G0W0 with spin-orbit coupling run on Sn3GeTe4 (space group R3m) finished: calculated band gap = 0.22 eV
hybrid DFT (HSE06) run on Na2ZrNbSi2O8(PO4) (space group Cc) finished: calculated band gap = 4.57 eV
hybrid DFT (HSE06) run on GaBi15La16O48 (space group R3) finished: calculated band gap = 4.07 eV
hybrid DFT (HSE06) run on AgTe5 (space group Cmcm) finished: calculated band gap = 0.00 eV
r2SCANh run on In7CoBi8O24 (space group P1), NM calculation finished: calculated band gap = 3.25 eV
hybrid DFT (HSE06) run on GaZnAgSe3 (space group I-42d) finished: calculated band gap = 1.58 eV
G0W0 with spin-orbit coupling run on YSbSe3 (space group P21/m) finished: calculated band gap = 1.61 eV
r2SCANh run on AuBi2 (space group Pa-3) finished: calculated band gap = 0.00 eV
r2SCAN+rVV10 run on CuCoZr2Ge2 (space group P3m1) finished: calculated band gap = 0.00 eV
DD-r2SCANH with spin-orbit coupling run on ordered MgSe0.5S0.5 (space group P-4m2) finished: calculated band gap = 4.77 eV
GW (G0W0 from r2SCAN) run on Bi4SiSe7 (space group P-3m1), start: r²SCAN finished: calculated band gap = 0.84 eV
hybrid DFT (HSE06) run on CaGd7Ni8O16 (space group P-1) finished: calculated band gap = 0.00 eV